Calculated properties

Crystal & Symmetry & Case & Theory & Remark & Result \\
\hline
gaseous CH3Cl & - & name: chloromethane & r2SCAN-D4//ωB97X-D3(BJ) & - & adiabatic ionisation energy 10.96 eV \\
wet-etch step in which H$_{3}$PO$_{4}$(aq) cleaves the Ga-O bond of Ga(OH)$_{2}$(H$_{2}$O)-OZn(OH)(H$_{2}$O)$_{2}$ (a cluster standing in for IGZO, ITO or another oxide of In, Ga, Zn or Sn) & - & 3 additional explicit waters, etchant concentration 1 mol/L, via initial coordination of the entering group to the metal & ωB97M-V/SMD//B3LYP-D4 & this method missed its lab check; includes the metal's uptake of water; the metal may hold too few waters; forms with a further bridge, which can be much lower, were left out & Gibbs free energy of the reactant complex relative to the separated reactants at 25 °C -41.7 kJ/mol; ΔG‡(TS1) vs. separated reactants (Ga–O formation, 25 °C) -10.4 kJ/mol; ΔG(separated reactants → intermediate) at 25 °C, with the bond still intact and a new ligand other than water on the metal -50.2 kJ/mol; Gibbs energy of the Ga–O cleavage transition state (TS2) at 25 °C measured from the reactants at infinite separation -5.0 kJ/mol; free energy of the product complex with respect to the isolated reactants at 25 °C -46.8 kJ/mol \\
Mg-doped rocksalt ZnO with 75% of the cation sites substituted & - & zero external stress, random alloy modelled by one Mg$_{36}$Zn$_{12}$O$_{48}$ SQS & GGA-PBEsol & the same calculation in r2SCAN+rVV10 missed its lab check & energy difference from the wurtzite phase, E − E$_{wurtzite}$ -118.0 meV per formula unit \\
cubic BAs & F-43m & Cl on As's site, neutral, 2 unpaired electrons, 1e20 defects/cm³ & HSE06 (partly with r2SCAN force constants) + T-matrix and Boltzmann transport & the same calculation in r2SCAN missed its lab check; leaves out scattering by the defect's spin or reorientation; from a small supercell, whose images affect the defect strongly & mode-averaged phonon-defect scattering rate at ν = 1.5 THz 0.68 ns⁻¹; mode-averaged phonon-defect scattering rate at ν = 2 THz 2.4 ns⁻¹; mode-averaged phonon-defect scattering rate at ν = 3 THz 18 ns⁻¹; mode-averaged phonon-defect scattering rate at ν = 4 THz 83 ns⁻¹; mode-averaged phonon-defect scattering rate at ν = 6 THz 61 ns⁻¹; mode-averaged phonon-defect scattering rate at ν = 8 THz 54 ns⁻¹ \\
Ge & - & Ti$_\text{Ge}$ center, ground-state configuration in each charge state & HSE06 hybrid DFT & - & lowest principal value of the elastic dipole tensor for q = -1, E$_{F}$ = E$_{VBM}$ (positive = expansive) 3.7 eV; intermediate principal value of the elastic dipole tensor (positive = expansive) for charge state -1, Fermi level at the VBM 3.7 eV; largest principal value of the elastic dipole tensor in charge state -1 with the Fermi level at the VBM (positive for lattice expansion) 5.9 eV \\
unsupported (111) nanosheet comprising 5 cationic layers of c-HfO$_{2}$ (Fm-3m) & - & uncovered surfaces, symmetry kept fixed & LDA on r2SCAN+rVV10 geometries & not checked against measurements; keeps its phase only while its symmetry is held & E$_{surf}$ (mean of both faces) 1.3 J m⁻²; ΔE vs. bulk monoclinic (P21/c) 522.9 meV per cation; size of the vacuum-level shift from one face to the other 0.00 eV \\
step Al(Me-amd)(CH$_{3}$)_ad → Al(Me-amd)_ad + CH$_{3}$_ad on the Al/Co-terminated CoAl(110) slab & - & Me-amd: N,N'-dimethylacetamidinate & rev-vdW-DF2 & this method puts whole depositions too far uphill & energy of reaction with all species adsorbed separately -0.29 eV \\
clean (0001)-oriented α-Al$_{2}$O$_{3}$ surface & - & N atom (in C2H6N; bonded to 2 C, and to Al of the surface) of the adsorbed product of the step SiMe2(NMe2)2 → SiMe2(NMe2)* + NMe2*, adsorbate coverage of 0.73 per nm² & r2SCAN+rVV10 & the product may have lower forms & bond distance R(N–C) 1.44 Å; bond length between adsorbate N and surface Al 1.82 Å; height above the topmost non-hydrogen atom of the adsorbate-free surface 2.3 Å \\
W(110) (clean surface) & - & Ru atom (bonded to 4 O) of intact adsorbed RuO4, adsorbate coverage of 0.88 per nm² & r2SCAN ΔSCF on r2SCAN+rVV10 geometries & not checked against measurements; partly dissociated, with a bond stretched by over 18%; at best metastable, as a reacted form is lower; less sure for a transition metal in a compound & Ru 3d5/2 CLS relative to Ru coordinated to 4 O in an isolated RuO$_{4}$ molecule, with the pre-adsorption surface work function added -9.77 eV; initial-state Ru 3d5/2 binding energy shift (vs. Ru bound to 4 O in gaseous RuO$_{4}$, work function of the adsorbate-free surface added) -5.59 eV; core-hole screening part of ΔE$_{B}$(Ru 3d5/2) relative to Ru coordinated by 4 O in RuO$_{4}$(g), with the adsorbate-free work function Φ added -4.18 eV \\
acid dissociation [La(HO$_{2}$)(H$_{2}$O)$_{7}$]²⁺ ⇌ [La(HO$_{2}$)(OH)(H$_{2}$O)$_{6}$]⁺ + H⁺ in water & - & ligand, in any protonation state: peroxide & PBE0-D3(BJ)/SMD//B3LYP-D4 with 12 explicit outer waters & the same calculation in ωB97M-V/SMD missed its lab check; the method's mean absolute error on like measurements is 2.2 log units & pK_a at 25 °C 6.8 \\
body-centered tetragonal In & - & - & GGA-PBEsol & not checked against measurements & ρλ along the a axis at constant λ 7.45 ×10⁻¹⁶ Ω m²; c-axis ρ₀λ figure of merit in the constant-mean-free-path approximation 7.04 ×10⁻¹⁶ Ω m²; directionally averaged resistivity–mean free path product, constant-λ approximation 7.31 ×10⁻¹⁶ Ω m² \\
NH$_{2}$/NH-terminated amorphous Si$_{3}$N$_{4}$ (4.3 NH$_{2}$/nm², 4.3 NH/nm²) & - & 3-hexyne adsorbed, cell footprint 1.16 nm² & ωB97M-V//r2SCAN+rVV10 & not checked against measurements; one patch of a glass that a learned potential made; the slab has a lower form & molecular E$_{ads}$, negative for exothermic adsorption -0.82 eV \\
Ti at a Σ = 13 (431)[-111] symmetric tilt GB in face-centred cubic Cu & - & substitutional at a Cu site 2.4 Å from the GB plane, one solute per 0.98 nm² & r2SCAN meta-GGA & this method missed its lab check & energy change on moving the solute from a substitutional site in bulk Cu to the segregation site -0.21 eV \\
aqueous reaction with reactants H$_{2}$O and Si(GeH$_{3}$)$_{2}$(SiH$_{3}$)(SiH$_{2}$OH) and products SiH$_{2}$(OH)$_{2}$ and SiH(GeH$_{3}$)$_{2}$(SiH$_{3}$) & - & in pure water, 1 M undissociated molecules, continuum solvation only & r2SCAN-D4/SMD//B3LYP-D4 & checked against only a few measurements & ΔG$_{rxn}$ at 25 °C -95.9 kJ/mol \\
gaseous InMe2(CO) & - & name: carbonyldimethylindium & ωB97M-V//ωB97X-D3(BJ) & not checked against measurements & adiabatic ionisation energy 5.58 eV \\
clean rutile SnO$_{2}$(110) surface & - & etch step CH3Cl(g) → CH3 (on 1 O) + Cl (on 1 Sn) (CH3Cl breaking its C-Cl bond), computational cell spanning 1.29 nm² in the surface plane & transition-state theory on r2SCAN+rVV10 & not checked against measurements; sensitive to the slab's thickness & common logarithm of the rate in s⁻¹ per empty site for crossing the barrier from the gas at 1 Torr and 250 °C -0.2; common logarithm of the rate in s⁻¹ per empty site for crossing the barrier from the gas at 1 Torr and 600 °C 0.6; log10 of the elementary-step rate constant in s⁻¹ from the adsorbed state at T = 25 °C -6.8; log10 of the elementary-step rate constant in s⁻¹ from the adsorbed state at T = 250 °C 1.2; log10 of the elementary-step rate constant in s⁻¹ from the adsorbed state at T = 600 °C 5.4 \\
amorphous SiO$_{2}$ surface bearing 4.1 OH groups per nm² & - & reaction [C2H3O2]* + MoO2Cl2 → Cl* + [C2H3O2]MoO2Cl at a full inhibitor layer of acetic acid (bound by AcOH + OH* → C2H3O2* + H2O; 3.4 per nm²), 1.45 nm² periodic slab, gas held at 10 Pa & transition-state theory on rev-vdW-DF2//r2SCAN+rVV10 & not checked against measurements; a higher saddle may lie on the way; an unconfirmed saddle; one patch of a glass that a learned potential made; the slab has a lower form; with estimated vibrations & base-10 logarithm of the unimolecular rate constant from the adsorbed state in s⁻¹ at 400 °C 1.7 \\
gas-phase protolysis Pt(CH3)3Cp + HCOOH → Pt(HCOO)(CH3)2Cp + CH4 & - & - & ωB97X-D3(BJ) & - & change in entropy from reactants to products at 298 K and 1 bar -51.8 J/(mol K); ΔZPE_rxn -3.2 kJ/mol \\
amorphous Ta3N5 & - & reaction Ta-N + H2O → Ta-OH + H-N of one molecule with one Ta-N bond, lowest found in a search over such bonds & r2SCAN on r2SCAN+rVV10 geometries & barely checked against measurements; a learned potential made the glass; probably about 0.2 eV too low, to judge by coupled cluster on molecules; the search is unsure in glasses with a metal; the molecule may have easier ways to react; the attacked bond doesn't fully break & barrier height ΔE‡ relative to the infinitely separated molecule and glass -0.14 eV \\
N on O's site in amorphous In-Ga-Zn oxide (In:Ga:Zn = 2:1:2) & - & at an O site originally bonded to Ga at 1.94 Å, Zn at 1.98 Å, Zn at 1.99 Å, In at 2.22 Å, Fermi level at the conduction band minimum, against ½N2 and ½O2 & DD-PBE0 & a learned potential made the glass; not checked against measurements, and a related check on crystals missed; one site in one model & E$_{form}$, charge state -1 3.68 eV \\
InGaZnO$_{4}$ & No. 10 & N$_\text{O}$ center, cations ordered, O site, first shell of 2 Ga + 2 Zn with mean distance 1.99 Å, m$_{tot}$ = 2 μB at q = +1 and 1 μB at q = 0, metastable (not lowest-energy) state at q = 0 & DD-r2SCAN & one charge is never the lowest (negative U); such values missed their lab check & photon energy of vertical emission on electron capture at charge +1, if radiative 1.74 eV; E$_{opt}$ (vertical), electron photoionization to the conduction band from charge 0 3.55 eV; vertical photoluminescence energy for hole capture at charge 0 0.53 eV; vertical excitation energy from the VBM to the defect level, initial charge state +1 2.35 eV \\
Si–Ge scission by 2 HF(aq) in the Si(GeH$_{3}$)(OH)$_{2}$-GeH$_{3}$ cluster representing SiGe & - & associative reaction path, 1 M etchant as a preformed complex, 3 added explicit waters & ωB97M-V/C-PCM//B3LYP-D4 & this method missed its lab check & Gibbs free energy of the reactant complex relative to the separated reactants at 25 °C 33.9 kJ/mol; ΔG‡(TS1) vs. separated reactants (Si–F formation, 25 °C) 66.8 kJ/mol; G$_{rel}$ of the 1st intermediate (adduct, T = 25 °C, referenced to separated reactants) 57.3 kJ/mol; Gibbs energy of the Si–Ge cleavage transition state (TS2) at 25 °C measured from the reactants at infinite separation 72.0 kJ/mol; G(INT2) − G(separated reactants) at 25 °C (bond broken, new group on the center) 55.3 kJ/mol; ΔG(TS3, 2 H transfers) vs. separated reactants at 25 °C 60.4 kJ/mol \\
Ir & No. 225 & Ru$_\text{Ir}$ center & r2SCAN + defect scattering theory & spin-orbit coupling would change it & residual resistivity per atomic percent in the dilute limit 0.152 μΩ cm per at.% \\
InN & No. 186 & 90° 1/3⟨1-100⟩ partial dislocation on the basal plane, b = 1/3⟨1-100⟩, line direction ⟨11-20⟩, slip plane (0001), lowest-energy core structure found, dislocation dipole array with core separation 12 Å & HSE06 on r2SCAN geometries & this method missed its lab check; the cell has little or no gap, so it may not be converged; an electronic state is unsure & topmost filled level over both cores, measured from the top of the bulk valence band, at a bulk gap of 0.68 eV 1.45 eV; E$_{LUMO}$ − E$_{VBM}$(bulk), lowest over both cores (bulk E$_{g}$ = 0.68 eV) 1.68 eV \\